Simulation summary

monoclinic gadolinium molybdate (11-1) was studied in r2SCAN, where its surface energy equals 0.50 J/m².
Within HSEsol, Ag8Mg16InAl7Te32 [I-42m] is found to have a net moment of 0.00 μB per atom.
DyPd5Ge [P4/mmm] was studied in r2SCAN, where its density equals 10.91 g/cm³, its energy above competing phases equals -24 meV/atom and its states at Fermi level equals 0.14 per eV per atom.
Mg4TeSe2S [Pmn21] was studied in HSE06, where its energy of formation equals -1.35 eV per atom.
Within r2SCAN, Ti5Se4 [I4/m] (without spin polarization) is found to have a density of 5.63 g/cm³, a cohesive energy of 4.90 eV/atom and a states at Fermi level of 0.744 per eV per atom.
Ag7CoCr8Zr8S32 [Fmm2] was studied in r2SCAN, where its shear modulus equals 27 GPa and its Young's modulus equals 74 GPa.
Mg4Ag5Cd [P4/mmm] was studied in r2SCAN, where its volume equals 18.1 Å³ per atom.
Within the study of a defect (r²SCAN+rVV10, against HSE06's band edges), a H_i center in In7AlAs8 [F-43m] is found to have a defect's formation energy in mid-gap, under the growth that favours it of 1.64 eV.